First-principles data

crystal; symmetry; system; theory; remark; E − E(Pmm2 order, 60% unlike pairs) [meV/atom]
FeCoNi2B4; #25; Pmm2 configuration, 40% heteroatomic pairs; LDA; doubtful: it includes the strain energy of another functional's geometry; -2.996